First-principles data

RPBE gives S on the Cu site at the metastable symmetric Σ5 [001] tilt boundary with (310) boundary plane in θ-CuAl2 (solute coverage of one atom per 0.91 nm²) (remark: not checked against measurements; the solute relaxes over 1 Å off that site) a ΔE_seg for the lowest-energy segregation site, bulk CuAl2 substitutional reference (negative = attractive) of -1.18 eV.